First-principles data

Calculations on Sn-alloyed RP Sr5Ti4O13 (1 Ti → Sn per 2 f.u.) (stress-free, space group P1, the ideal Ruddlesden-Popper cell's axes a ≤ b, single domain at 0 K and fixed strain) with DFT-PBEsol (remark: the same calculation in r2SCAN+rVV10 missed its lab check; a very soft mode makes the permittivity uncertain along one axis; functionals disagree on whether it's polar; the cell is polar, so this may be a frozen ferroelectric's response) yield an avg. static dielectric constant κ of 272, a static ε_r (E ∥ a) of 371, a static dielectric constant along b of 392 and a static dielectric constant along c of 52.5.

With DFT-PBEsol, we obtain for polar o-Hf0.5Zr0.5O2 co-doped on the cation sublattice with Y (12.5%) and Mo (6.25%) (stress-free, one quasi-random Hf13Zr13Y4Mo2O64 cell) a mean static relative permittivity at constant strain of 26.2, a low-frequency dielectric constant along [100], the long axis, at constant strain of 21.7, a constant-strain static dielectric constant, b-axis component of 29.2 and a low-frequency dielectric constant along [001], the polar axis, at constant strain of 27.8.

With r2SCAN+rVV10 with PBEsol's Born charges and ε∞, we obtain for TiO2 (anatase, 16 f.u.) with Ti partially replaced by 1 Y and 1 Sb (lowest arrangement found, stress-free, space group C2, the ideal anatase cell's axes a ≤ b, single domain at 0 K and fixed strain) (remark: this method missed its lab check; the cell is polar, so this may be a frozen ferroelectric's response) an avg. static dielectric constant κ of 44.6, a static ε_r (E ∥ a) of 54.3, a static dielectric constant along b of 54.3 and a static dielectric constant along c of 25.3.

With DFT-HSE06, we obtain for barium and tantalum co-doped tetragonal-phase HfO2 (P42/nmc), at 3.12% and 6.25% of cation sites, respectively (stress-free, one quasi-random Hf29Ta2BaO64 cell) (remark: the same calculation in r2SCAN+rVV10 missed its lab check; the tetragonal cell is distorted, and is tetragonal only on average) a mean static relative permittivity at constant strain of 29.3, a lowest principal static dielectric constant at constant strain of 22.7, an intermediate principal static dielectric constant (strain-clamped) of 30.7 and a largest principal static ε_r at constant strain of 34.4.